| Crystal | Space group | Case | Theory | Remark | Result |
|---|---|---|---|---|---|
| carborundum (SiC) | P6$_3$mc, hexagonal | Ge substituting for Si at an a-type threading edge dislocation (TED), polytype 4H, 1/3⟨11-20⟩(1$\bar{1}$00) slip system, ξ = [0001], minimum-energy core among those found, linear defect density of 1 per 10.1 Å | HSE06 on r2SCAN geometries | the same calculation in r2SCAN missed its lab check in Si; may not be converged with the cell's size; a better reconstructed core would probably bind less | segregation energy to the dislocation for charge state 0, sign chosen so that positive means attraction 0.60 eV |
| indium monophosphide (InP) | F$\bar{4}$3m, cubic | substitutional As on the In site at the In-core 90° Shockley partial, Burgers vector 1/6⟨112⟩, line along ⟨110⟩, glide plane (111), core structure: glide set, with the double-period reconstruction, one defect per 16.7 Å of line | HSE06 on r2SCAN geometries | the same calculation in r2SCAN missed its lab check in Si; includes the potential of a charged line, which depends on the cell | E$_b$ to the dislocation (E$_b$ > 0 attractive), E$_F$ − E$_{VBM}$ = 0.82 eV 2.00 eV; E$_b$ to the dislocation (E$_b$ > 0 attractive), E$_F$ − E$_{VBM}$ = 1.35 eV 1.31 eV |
| gallium monoarsenide (GaAs) | F$\bar{4}$3m, cubic | Bi_As at the As core of the perfect 60° dislocation, Burgers vector 1/2⟨110⟩, line along ⟨110⟩, glide plane (111), core structure: glide set, with a 5/7 ring and a single period, one defect per 16.0 Å of line | HSE06 on r2SCAN geometries | the same calculation in r2SCAN missed its lab check in Si | E$_b$ to the dislocation (E$_b$ > 0 attractive), E$_F$ − E$_{VBM}$ = 0.17 eV 1.08 eV; E$_b$ to the dislocation (E$_b$ > 0 attractive), E$_F$ − E$_{VBM}$ = 1.08 eV 0.54 eV |
| elemental silicon (Si) | Fd$\bar{3}$m, cubic | He on an interstitial site at the 90° Lomer dislocation, Burgers vector 1/2⟨110⟩, line along ⟨110⟩, glide plane (001), core structure: 5/7 ring, one defect per 15.4 Å of line | dielectric-dependent r2SCAN hybrid on r2SCAN geometries | the same calculation in r2SCAN missed its lab check; the crystal between the cell's cores is strongly sheared | segregation energy to the dislocation for charge state 0, sign chosen so that positive means attraction 0.69 eV |